When Sc3Pd2Au (P4/mmm) (lattice parameters set to Sc3Pd2Cu values) is calculated with DFT-LDA, the density of states within about 0.2 eV of the Fermi level is 0.777 states/eV per atom.
We ran vdW-DF-C09 on Nb4C2SeSTe2 (Cm) (+1.5% isotropic strain within the (100) plane) and found that its density of states within about 0.2 eV of the Fermi level is 0.194 states/eV per atom.
We ran MS-B86bl on V2MoRh (P4/mmm) and found that its density of states within about 0.2 eV of the Fermi level is 1.125 states/eV per atom and its mean Fermi velocity is 3.024 10⁵ m/s.
When BaPd2 (P6/mmm) is calculated with GGA-PBEsol, the density of states within about 0.2 eV of the Fermi level is 0.210 states/eV per atom, the mean Fermi velocity is 4.296 10⁵ m/s, the shear modulus (Hill average) is 22.72 GPa, the Young's modulus (Hill average) is 60.91 GPa, the elastic constant C11 is 124.4 GPa and the elastic constant C12 is 78.14 GPa.
When Sr2CaAu (Amm2) is calculated with GGA-PBEsol, the density of states within about 0.2 eV of the Fermi level is 0.706 states/eV per atom, the mean Fermi velocity is 3.435 10⁵ m/s, the shear modulus (Hill average) is 11.52 GPa, the Young's modulus (Hill average) is 29.44 GPa, the Drude plasma energy (mean over directions) is 2.742 eV and the resistivity times mean free path, ρλ (mean over directions) is 28.63 10⁻¹⁶ Ω m².
We ran vdW-DF3-opt1 on HfPbSe3Te (P3m1) and found that its density of states within about 0.2 eV of the Fermi level is 0.234 states/eV per atom.
We ran PBEsol+D3(BJ) on CaGa3Al (I4mm) (under an applied pressure of 2 GPa) and found that its density of states within about 0.2 eV of the Fermi level is 0.186 states/eV per atom.
We ran GW (G0W0@PBEsol) on VGeAs (I4mm) and found that its density of states within about 0.2 eV of the Fermi level is 0.557 states/eV per atom and its mean Fermi velocity is 4.311 10⁵ m/s.
We ran WC on K2NaAgF6 (Fm-3m) (remark: doubtful: a missing or small moment may come from starting with too little spin, or none) and found that its density of states within about 0.2 eV of the Fermi level is 0.894 states/eV per atom.
When CaLiPb (I4/mmm) is calculated with OFR2, the density of states within about 0.2 eV of the Fermi level is 0.634 states/eV per atom.
We ran optB86b-vdW on 1T-vanadium(IV) sulfide (P-3m1) (shear strain of +1.12% between the [11-20] and [0001] directions) and found that its density of states within about 0.2 eV of the Fermi level is 0.621 states/eV per atom, its mean Fermi velocity is 2.902 10⁵ m/s, its spin polarisation near the Fermi level is 6.30 % and its largest spin moment on one atom is 0.556 μB.
When W2NbIr (P4_2/mmc) is calculated with GGA-PBEsol, the density of states within about 0.2 eV of the Fermi level is 1.111 states/eV per atom, the shear modulus (Hill average) is 129.8 GPa, the Young's modulus (Hill average) is 340.6 GPa, the elastic constant C11 is 584.5 GPa, the elastic constant C12 is 166.5 GPa and the elastic constant C13 is 168.5 GPa.
We ran r²SCAN on Ti2As (P-62m) (remark: doubtful: the average over energy may be far from the value at the Fermi level itself, and can even change the other way) and found that its density of states within about 0.2 eV of the Fermi level is 1.135 states/eV per atom.
When Ti2CuB2 (Cmmm) is calculated with HSE, the density of states within about 0.2 eV of the Fermi level is 0.276 states/eV per atom.
We ran AM05 on HfPd6Cd (P4/mmm) and found that its density of states within about 0.2 eV of the Fermi level is 0.740 states/eV per atom.
We ran HSE on Ag8CuNi (Cmmm) (-1.5% isotropic strain within the (001) plane) and found that its density of states within about 0.2 eV of the Fermi level is 0.244 states/eV per atom, its energy relative to the unstrained cell is 2.373 meV/atom and its mean in-plane stress, positive in tension is -1.590 GPa.
We ran GGA-PBEsol on Sr2CaZn (P4mm) and found that its density of states within about 0.2 eV of the Fermi level is 0.890 states/eV per atom, its mean Fermi velocity is 3.338 10⁵ m/s, its shear modulus (Hill average) is 13.33 GPa, its Young's modulus (Hill average) is 32.67 GPa, its elastic constant C11 is 40.03 GPa and its elastic constant C12 is 6.97 GPa.
When ZrTaNb2N4 (Pmm2) is calculated with vdW-DF3-opt1, the density of states within about 0.2 eV of the Fermi level is 0.357 states/eV per atom.
When Mo2Rh (I4/mmm) is calculated with DFT-LDA, the density of states within about 0.2 eV of the Fermi level is 0.507 states/eV per atom and the mean Fermi velocity is 6.118 10⁵ m/s.
We ran GGA-PBEsol on CuAl (Pnma) (remark: doubtful) and found that its density of states within about 0.2 eV of the Fermi level is 0.280 states/eV per atom.
We ran TPSS on titanium diantimonide (P4/nmm) and found that its density of states within about 0.2 eV of the Fermi level is 0.530 states/eV per atom.
When Au2NiGa (P4/mmm) (on the lattice of Ir2NiGa) is calculated with OFR2, the density of states within about 0.2 eV of the Fermi level is 0.363 states/eV per atom, the mean Fermi velocity is 5.834 10⁵ m/s and the largest spin moment on one atom is 0.000 μB.
We ran GGA-PBEsol on Ir2MnAl (P4/mmm) and found that its density of states within about 0.2 eV of the Fermi level is 0.643 states/eV per atom, its mean Fermi velocity is 2.636 10⁵ m/s, its spin polarisation near the Fermi level is 89.17 % and its largest spin moment on one atom is 3.501 μB.
We ran OFR2 on Sn2GeSi5 (P3m1) and found that its density of states within about 0.2 eV of the Fermi level is 0.077 states/eV per atom.
When BaSrCuAs2 (Cmc2_1) (shear strain of +1.5% between the [001] and [010] directions) is calculated with AM05, the density of states within about 0.2 eV of the Fermi level is 0.629 states/eV per atom, the energy relative to the unstrained cell is 0.401 meV/atom and the shear stress is 0.311 GPa.
We ran HISS on CuAl4 (R-3m) and found that its density of states within about 0.2 eV of the Fermi level is 0.296 states/eV per atom.
When Co2NiIn2 (R3m) is calculated with r2SCAN+rVV10, the density of states within about 0.2 eV of the Fermi level is 0.602 states/eV per atom, the spin polarisation near the Fermi level is -55.76 % and the largest spin moment on one atom is 1.850 μB.
When hcp cadmium metal is calculated with r²SCAN, the density of states within about 0.2 eV of the Fermi level is 0.202 states/eV per atom, the mean Fermi velocity is 15.04 10⁵ m/s, the Drude plasma energy (mean over directions) is 7.974 eV, the Drude plasma energy (in the basal plane) is 7.880 eV, the Drude plasma energy (along c) is 8.159 eV and the resistivity times mean free path, ρλ (mean over directions) is 12.43 10⁻¹⁶ Ω m².
When NiGe (P213) is calculated with rMS-RPBEl (remark: doubtful: the average over energy may be far from the value at the Fermi level itself, and can even change the other way), the density of states within about 0.2 eV of the Fermi level is 0.417 states/eV per atom.
When Zn2GaAl (C2/m) is calculated with GGA-PBEsol, the density of states within about 0.2 eV of the Fermi level is 0.312 states/eV per atom and the mean Fermi velocity is 13.30 10⁵ m/s.
We ran WC on In4LaY (F-43m) and found that its density of states within about 0.2 eV of the Fermi level is 0.568 states/eV per atom.
We ran DFT-LDA on NiCu3 (Pm-3m) and found that its density of states within about 0.2 eV of the Fermi level is 0.535 states/eV per atom and its mean Fermi velocity is 4.864 10⁵ m/s.